Calculated properties

When a Ga dangling bond (backed by three N) with added NH2 near the interface of SiO2 on the polar faces of GaN (0.7 Å into the GaN from interface 1, the Ga face, (0001), of GaN against SiO2) is calculated with r²SCAN (remark: one site in one model; a metastable level in HSE06; a lower structure may be missing; the passivant also bonds to other atoms; its depth differs with its charge; the same calculation in HSE06 missed its lab check), the +2/+1 trap level above the GaN valence band edge is 0.23 eV.
When a (V_O + 2H) defect near the interface of Al<sub>2</sub>O<sub>3</sub> with the GaN(0001) substrate (interface 1, GaN (0001) (Ga face)/amorphous Al<sub>2</sub>O<sub>3</sub>, d = 2.7 Å into the Al<sub>2</sub>O<sub>3</sub>) is calculated with r²SCAN (remark: one site in one model; the same calculation in HSE06 missed its lab check), the +2/0 trap level above the GaN valence band edge is 1.68 eV.